Computed values

| Compound | Space group | System | Functional | Remark | Highest Γ-point phonon frequency [cm-1] |
|---|---|---|---|---|---|
| Cd5SSe4 | I-4m2, No. 119 | - | r²SCAN | without LO-TO splitting | 261 |
| Be4Si3CN8 | C2 | -1.2% uniaxial strain along [001] | GGA-PBEsol | without LO-TO splitting | 1034 |
| TeAsCl | P63mc, No. 186 | uniaxially strained by +2.4% along [1-100], zero transverse strain | PET-MAD-S 1.6+D3(BJ) (machine-learned potential) | without LO-TO splitting | 265 |
| CdCN2 | R-3m, No. 166 | applied [0001]–[11-20] shear of +4.5% | r²SCAN | without LO-TO splitting | 2074 |